First-principles data

According to r2SCAN+rVV10, a free-standing (010) film of 6 cation layers cut from antipolar orthorhombic (Pbca) ZrO2 (indexed on a 10.1 × 5.3 × 5.1 Å cell, at +1.5% biaxial strain, bare) (remark: not checked against measurements; the k-mesh can miss a band edge) has a mean electron affinity χ of the two faces, referenced to the bulk conduction band minimum of 4.54 eV.